First-principles data

The reaction NH2* + aniline → NHPh* + NH3 (surface group's replacement) on (NH2 + H)/Si(100)-(2×1) at one pair per dimer with all NH2 along the same edge of the row (periodic cell with a 1.18 nm² cross section) was studied in r²SCAN+rVV10, where its ZPE contribution to Ea (from the adsorbed state) equals -0.09 eV, its zero-point energy correction to the transition-state energy relative to the separated reactants equals -0.07 eV, its zero-point vibrational energy (ZPVE) correction to the adsorption energy prior to reaction equals 0.02 eV and its zero-point energy correction to the reaction energy (separated reactants to separated products) equals -0.06 eV.